First-principles data

tetragonal TiCoNiSi<sub>6</sub> (1 0 0) surface in I4mm, #107, 5.5 Å thick film
functional: r2SCAN+rVV10
electron work function: 4.7 eV

Ag3AuAs4O12 in C2
functional: PBE
remark: doubtful: the cell and its end members may not have kept one structure
E<sub>mix</sub> (ref. AgAsO<sub>3</sub> and AuAsO<sub>3</sub>, both C2/c): 2.175 meV/atom

rhombohedral BiSbSeS<sub>2</sub> in R3m, #160
functional: LDA
computed energy band gap: 0.3 eV

rock-salt GdN (1 1 0) surface, 8.7 Å thick film
functional: PBEsol
density of states N(E) averaged over approximately E<sub>F</sub> ± 0.2 eV: 0.159 states/eV per atom
DOS spin polarization near E<sub>F</sub>: 85.13 %
highest spin moment of any atom: 6.852 μB

monoclinic Y<sub>2</sub>GeSiO<sub>7</sub> in Cm, #8, neutral O vacancy (site 5 of 5), supercell size: 33 atoms, reference: pure elements
functional: PBEsol
remark: doubtful: it includes the strain energy of another functional's geometry
ΔE<sub>f</sub>: 6.2 eV

Pb, thin (0001)-oriented layer, ca. 15 Å thick
functional: PW91
density of states N(E) averaged over approximately E<sub>F</sub> ± 0.2 eV: 0.703 states/eV per atom

Rb2GeSe3 in C2/m, I substituting for Se (site 1 of 3), 16.7% I
functional: PBEsol
a: 14.58 Å
cell length b: 7.090 Å
lattice parameter c: 10.20 Å
mean nearest-neighbor distance d<sub>NN</sub> of the dopant site: 2.979 Å
volume change per atom: 7.239 %

hcp Ag (0001) surface in P6<sub>3</sub>/mmc, #194, 12.1 Å thick film
functional: SCC-DFTB (tight binding)
density of states N(E) averaged over approximately E<sub>F</sub> ± 0.2 eV: 0.364 states/eV per atom

B2 AgCd (1 1 0) surface, 14.1 Å thick film
functional: PET-OMAD-S (machine-learned potential)
specific surface energy: 0.9 J/m²

Fe2SeTe in Pmmn, (100) surface, 7.8 Å film
functional: PBEsol
specific surface energy: 0.6 J/m²

Pt6ZnSn in P4/mmm, Ga substituting for Zn, 1 in 4
functional: PBE
density of states N(E) averaged over approximately E<sub>F</sub> ± 0.4 eV: 0.614 states/eV per atom

rhombohedral SnZnSe<sub>2</sub> in R3m, #160
functional: MACE-MPA-0+D3(BJ) (machine-learned potential)
incompressibility: 29 GPa

hexagonal ReB<sub>2</sub> in P6<sub>3</sub>/mmc, #194, substitutional Ga on the B site, substitution level 1/16
functional: LAK
remark: doubtful: it includes the strain energy of another functional's geometry
substitution energy E<sub>sub</sub>: 3.6 eV

monoclinic TaW<sub>3</sub>Mo<sub>2</sub> in Cm, #8
functional: r2SCAN
a: 9.541 Å
cell length b: 4.513 Å
lattice parameter c: 5.507 Å
β (conventional cell): 125.1 deg

Ga2AlSb3 in P3m1, neutral Ga-on-Sb antisite (site 1 of 6), 36-atom cell, from the pure elements
functional: PBEsol
ΔE<sub>f</sub>: 1.1 eV

tetragonal SrPdPtAs<sub>2</sub> (1 1 0) surface in P4/nmm, #129, 8.9 Å thick film
functional: PBEsol
electron work function: 4.0 eV

AlB2-type YB<sub>2</sub> (11-20) surface, 9.8 Å thick film
functional: PBE
computed energy band gap: 0.0 eV
experiment: bulk YB2 (P6/mmm): band gap 0 eV (metallic, no gap)

tetragonal Fe<sub>4</sub>Co (1 1 0) surface in I4/m, #87, 13.5 Å thick film
functional: PBE
magnetization M: 2.5 μB per atom

monoclinic B<sub>6</sub>P<sub>5</sub>As in Cm, #8, substitutional C on the P site (site 4 of 5), substitution level 1/15
functional: TPSS
remark: doubtful: it includes the strain energy of another functional's geometry
substitution energy E<sub>sub</sub>: 2.1 eV

Li2CrF6 in P42/mnm, (100) surface, 6.9 Å film
functional: PBEsol
electron work function: 7.8 eV

cubic CsRbW<sub>4</sub>O<sub>12</sub> in F-43m, #216
functional: r2SCAN
remark: doubtful: it includes the strain energy of another functional's geometry
E<sub>f</sub>: -2.3 eV/atom

Sn3C2Ge in P3m1
functional: PBE
a: 3.807 Å
lattice parameter c: 9.713 Å

tetragonal Cd<sub>2</sub>HgTe<sub>3</sub> (1 0 0) surface in I-4m2, #119, 9.4 Å thick film
functional: WC
electron affinity: 4.2 eV

LiCuHBr in R3m, (11-20) surface, 7.5 Å film
functional: PBEsol
electron affinity: 2.8 eV

CoNi3Si8 in Pmmm, neutral Ni interstitial, 24-atom cell
functional: r2SCAN
largest host-atom relaxation distance: 0.095 Å

rhombohedral GaP in R-3m, #166, substitutional As on the P site, +0.75% biaxial strain in the (0001) plane, 1/14 doping
functional: PW91
substitution energy E<sub>sub</sub>: 0.3 eV

monoclinic CdMgW<sub>2</sub>O<sub>8</sub> in P2, #3
functional: HSE06
computed energy band gap: 4.6 eV

hexagonal WTiSi<sub>2</sub> (0 1 0) surface in P-6m2, #187, 4.5 Å thick film
functional: PET-OMAD-S (machine-learned potential)
specific surface energy: 2.2 J/m²

trigonal In<sub>2</sub>GaB<sub>3</sub>N<sub>3</sub>P<sub>3</sub> in P31m, #157
functional: HSE06+D3(BJ)-ATM
computed widest gap in the density of states around E<sub>F</sub>: 0.875 eV
computed energy separation between the highest filled and lowest empty states: 0.875 eV

rhombohedral Sb (11-20) surface in R-3m, #166, 17.5 Å thick film
functional: LDA
density of states N(E) averaged over approximately E<sub>F</sub> ± 0.2 eV: 0.342 states/eV per atom

monoclinic CoNiGeSi (1 0 0) surface in P2<sub>1</sub>, #4, 13.7 Å thick film
functional: PBEsol
electron work function: 4.8 eV

trigonal Cd<sub>6</sub>S<sub>3</sub>Te<sub>2</sub>Se in P31m, #157
functional: PET-OMat-S (machine-learned potential)
incompressibility: 44 GPa